Simulation summary

compound & case & functional & remark & result \\
\hline
*SiCl$_3$F → *SiCl$_2$F + *Cl on the Co/Si-terminated CoSi$_2$(110) facet & - & r2SCAN+rVV10//rev-vdW-DF2 & the same calculation in rev-vdW-DF2 missed its lab check & forward activation barrier from the adsorbed reactant 0.53 eV; energy of the activated complex relative to the reactant in the gas phase 0.05 eV \\
the reaction CH3OH* → CH2OH* + H* on Rh(211) precovered with 1.7 (Cp) per nm² & 1.78 nm² cell & r2SCAN+rVV10//rev-vdW-DF2 & the same calculation in rev-vdW-DF2 missed its lab check on clean surfaces' barriers; the search may have missed a lower arrangement of the layer; the slab's lower magnetic state isn't used & forward activation barrier from the adsorbed reactant 0.47 eV; reverse reaction barrier with respect to separately adsorbed products 0.96 eV \\
the reaction CH3CHC* → CH2CHC* + H* on Pt(111) & - & rev-vdW-DF2 & this method missed its lab check & forward activation barrier from the adsorbed reactant 0.94 eV \\
reaction Ni(CH2CHCH2)(Cp)* → Ni(Cp)* + CH2CHCH2* on Si-terminated NiSi2(111) precovered with 5.2 H per nm² & cell cross-section 1.15 nm^2 & RPBE//rev-vdW-DF2 & the layer rearranges into a higher form than its reference, and a lower one may exist; DFT didn't follow the whole path & forward activation barrier from the adsorbed reactant 0.48 eV; energy of the activated complex relative to the reactant in the gas phase 0.31 eV; ΔE$_a$,app (covered − clean), with gas-phase reference states 0.49 eV \\
reaction Ir(acac)3* → Ir(CH$_3$C(O)CC(CH$_3$)O)(acac)2* + H* on Ir(211) precovered with 4.4 Al per nm² & 1.82 nm² cell, acac: acetylacetonate & RPBE//rev-vdW-DF2 & the reactant is unbound in this method, so this means little & forward activation barrier from the adsorbed reactant 0.16 eV \\
reaction Ru(PhEt)(chd)* → Ru(PhEt)* + chd* on Ru(0001) precovered with 3.8 NH per nm² & 1.59 nm² cell, PhEt: ethylbenzene, chd: 1,3-cyclohexadiene & optB88-vdW//rev-vdW-DF2 & the same calculation in rev-vdW-DF2 missed its lab check on clean surfaces' barriers; the path may rise further; only an estimate, as no saddle converged & forward activation barrier from the adsorbed reactant 1.70 eV; energy of the activated complex relative to the reactant in the gas phase 0.45 eV \\
Cl transfer to the surface (SiH$_2$Cl$_2$* → SiH$_2$Cl* + Cl*) on the Si-terminated Mo$_3$Si(110) slab with a preadsorbed I layer of 5.9 atoms nm⁻² & cell cross-section 1.35 nm^2 & optB88-vdW//rev-vdW-DF2 & the same calculation in rev-vdW-DF2 missed its lab check on clean surfaces' barriers; an adsorbed state may be short-lived; the saddle has no imaginary mode on a rigid slab; the layer rearranges into a higher form than its reference, and a lower one may exist; DFT didn't follow the whole path & forward activation barrier from the adsorbed reactant 1.95 eV \\
SiBr$_3$Cl* dissociation to SiBr$_3$* + Cl* over the hexagonal MoSi$_2$(10$\bar{1}$1) surface with Si termination & - & optB88-vdW//rev-vdW-DF2 & the same calculation in rev-vdW-DF2 missed its lab check; the surface itself rearranges & forward activation barrier from the adsorbed reactant 0.84 eV; energy of the activated complex relative to the reactant in the gas phase 0.19 eV \\